r2SCAN+rVV10 predicts that Rb1 Sm1 Te2 [R3̄m] has a highest phonon frequency of 162 cm-1, a highest longitudinal phonon frequency at gamma of 162 cm-1, a mean phonon frequency of 90 cm-1, a Debye temperature of the mean phonon frequency of 172 K, a widest phonon gap of 0 cm-1 and a zero point energy of 16.7 meV/atom.
HSE gives O9 Sb3 Y1 [Cmcm] an electronic permittivity of 3.72, a refractive index of 1.93, a birefringence of 0.044, a reflectance below the gap of 0.100 and an electronic polarisability of 18.7 Å³ per formula unit.